First-principles data

compound; space group; theory; remark; bulk over shear modulus; longitudinal sound speed [km/s]; transverse sound speed [km/s]; mean sound speed [km/s]; Debye temperature [K]; minimum lattice thermal conductivity [W/(m K)]
F4SnZn; P1; r2SCAN; -; 1.61; 3.07; 1.79; 1.98; 242; 0.62
Hf2SbAs; P63/mmc; r2SCAN; metallic, and in good metals electrons carry most of the heat; 1.87; 4.42; 2.47; 2.75; 294; 0.67
Co3Mg3Si8; F-43m; r2SCAN; metallic, and in good metals electrons carry most of the heat; 1.77; 7.47; 4.24; 4.71; 577; 1.5
Ba2MnSi2O7; C2/c; r2SCAN+U; -; 2.56; 5.14; 2.60; 2.92; 350; 0.93
Bi2Pd3Sr2; C2/m; r2SCAN+rVV10; metallic, and in good metals electrons carry most of the heat; 3.35; 3.25; 1.50; 1.69; 173; 0.41
IrPd5Sc6; Cmmm; r2SCAN; metallic, and in good metals electrons carry most of the heat; 3.08; 4.87; 2.32; 2.61; 298; 0.78
CsGaSe3; P21/c; r2SCAN+rVV10; -; 2.12; 2.33; 1.25; 1.40; 132; 0.27
GaSSe; P1; r2SCAN+rVV10; -; 1.53; 3.56; 2.11; 2.33; 243; 0.53
MgNiRuSn; F-43m; r2SCAN; metallic, and in good metals electrons carry most of the heat; 2.42; 5.30; 2.73; 3.06; 370; 0.99
InO4V; Pnc2; r2SCAN; -; 2.72; 6.22; 3.09; 3.47; 459; 1.4
Nb6SnSb; Pm-3; r2SCAN; metallic, and in good metals electrons carry most of the heat; 2.76; 5.40; 2.67; 2.99; 337; 0.85
Sc2IrPd; P4/mmm; r2SCAN; metallic, and in good metals electrons carry most of the heat; 2.81; 4.85; 2.38; 2.68; 309; 0.80
Al2Ba; Imma; r2SCAN; metallic, and in good metals electrons carry most of the heat; 1.14; 4.59; 2.92; 3.21; 318; 0.64
Au5RhSc6; Cmmm; r2SCAN; metallic, and in good metals electrons carry most of the heat; 3.09; 4.14; 1.97; 2.21; 247; 0.63
SrInIrO6; P-31c; r2SCAN; -; 2.50; 4.66; 2.38; 2.67; 324; 0.87
CsLiCl2; P4/nmm; r2SCAN+rVV10; -; 2.45; 3.28; 1.69; 1.89; 186; 0.41
IrTe4Y5; I4/mmm; r2SCAN+rVV10; metallic, and in good metals electrons carry most of the heat; 1.79; 4.08; 2.31; 2.57; 252; 0.53
Cr2Ru; Fd-3m; r2SCAN; metallic, and in good metals electrons carry most of the heat; 2.15; 6.88; 3.68; 4.11; 534; 1.5
GeLa2S5; P2_1/c; r2SCAN; -; 2.08; 4.70; 2.55; 2.84; 293; 0.65
CPSe2Y4; P2/m; r2SCAN; metallic, and in good metals electrons carry most of the heat; 1.44; 5.83; 3.50; 3.87; 412; 0.91
Ca2FeO6Pt; P2_1/c; r2SCAN+U; -; 2.31; 6.61; 3.46; 3.87; 512; 1.5
AgCd2GaS2Se2; Cm; r2SCAN+rVV10; -; 3.44; 3.71; 1.70; 1.91; 196; 0.47
C14H12Cl2N2O; P-1; r2SCAN+rVV10; -; 2.82; 3.55; 1.74; 1.96; 267; 0.82
O24Ti7Zr5; Pc; r2SCAN; -; 2.52; 7.32; 3.72; 4.17; 563; 1.7
C2MgZr3; P6_3/mmc; r2SCAN; metallic, and in good metals electrons carry most of the heat; 2.59; 5.78; 2.92; 3.27; 377; 0.97
C7H5MgNO5; P2_1/c; r2SCAN+rVV10; -; 2.20; 5.36; 2.85; 3.19; 446; 1.4
ThNI; P4/nmm; r2SCAN+rVV10; -; 1.33; 3.13; 1.92; 2.12; 213; 0.44
Y2TiNbGe2; P-4m2; r2SCAN; metallic, and in good metals electrons carry most of the heat; 1.72; 5.36; 3.06; 3.40; 367; 0.84
K2B4O5(OH)4·H2O; P-1; r2SCAN; -; 2.36; 4.97; 2.58; 2.89; 397; 1.2
BiPt2; C2/m; r2SCAN; metallic, and in good metals electrons carry most of the heat; 4.05; 2.54; 1.09; 1.24; 133; 0.35
Ni2PtSn4; R-3m; r2SCAN; metallic, and in good metals electrons carry most of the heat; 2.23; 4.36; 2.31; 2.58; 288; 0.70
MgPdSrZn2; Imm2; r2SCAN; metallic, and in good metals electrons carry most of the heat; 2.67; 3.86; 1.93; 2.16; 232; 0.56